Calculated properties

[PBEsol] BaPbZr2O6 (Pmm2): unit-cell edge length a = 4.149 Å, lattice constant b = 5.882 Å, unit-cell edge length c = 5.931 Å, density = 7.146 g/cm³, ⟨d_NN⟩ = 2.161 Å, shortest Zr–X distance (X in the first shell) = 2.003 Å
[PBE] PrYAl4 (F-43m), +1% biaxial strain in the (001) plane: density = 4.401 g/cm³, ⟨d_NN⟩ = 2.974 Å, shortest Al–X distance (X in the first shell) = 2.816 Å, longest Al bond length in the first coordination shell = 2.847 Å, out-of-plane strain normal to (001) = -0.424 %